Calculated properties

[PET-OMAD-S (machine-learned potential)] ordered In0.75Ga0.25P0.25As0.75 (Pmm2), under biaxial strain of -3% in the (001) plane: strain energy per atom = 12.12 meV per atom, mean in-plane stress (negative in compression) = -2.511 GPa
[r2SCAN] YNbO4 (P21/c), -1.2% biaxial strain in the (001) plane: strain energy per atom = 3.747 meV per atom, mean in-plane stress (negative in compression) = -3.591 GPa
[PET-OMat-S (machine-learned potential)] MnOsPtGa (R3m), +3% uniaxial strain along [0001]: strain energy per atom = 9.903 meV per atom, axial stress under uniaxial loading (tensile positive) = 7.049 GPa
[PBE] AgAsBa (P6_3/mmc), ε_[0001] = -1.5%, uniaxial: strain energy per atom = 1.206 meV per atom, axial stress under uniaxial loading (tensile positive) = -0.831 GPa
[LDA] BiSbSe3, 2D form, strained +1.2% along both in-plane axes: strain energy per atom = 2.362 meV per atom, mean normal membrane stress (tension positive) = 1.070 N/m
[PBE] tetragonal perovskite KNbO3, ε_[100] = +1.6%, uniaxial: strain energy per atom = 2.865 meV per atom, axial stress under uniaxial loading (tensile positive) = 4.261 GPa
[MACE-MPA-0 (machine-learned potential)] Al6C10Hf3V3 (P-3m1), -2.25% equibiaxial strain in (0001), other strain components zero: strain energy per atom = 23.37 meV per atom, mean in-plane stress (negative in compression) = -15.62 GPa
[PET-MAD-S 1.6+D3(BJ) (machine-learned potential)] CdSnO3 (R32), +1.5% uniaxial strain along [1-100]: strain energy per atom = 1.206 meV per atom, axial stress under uniaxial loading (tensile positive) = 2.040 GPa
[rigid-ion Morse (force field)] ordered Mg0.5Zn0.5O (R-3m), ε_[1-100] = +2%, uniaxial: strain energy per atom = 3.011 meV per atom, axial stress under uniaxial loading (tensile positive) = 5.134 GPa
[MACE-MPA-0 (machine-learned potential)] C5HfNb4 (R-3m), under biaxial strain of +2.4% in the (0001) plane: strain energy per atom = 21.84 meV per atom, mean in-plane stress (negative in compression) = 12.22 GPa
[r2SCAN] AgLi2Sb (Cmcm), under biaxial strain of +2.4% in the (001) plane: strain energy per atom = 4.119 meV per atom, mean in-plane stress (negative in compression) = 1.268 GPa
[AM05] C, 2D form, +2% in-plane uniaxial strain perpendicular to the shortest lattice vector: strain energy per atom = 10.73 meV per atom, 2D uniaxial stress σ (positive in tension) = 6.643 N/m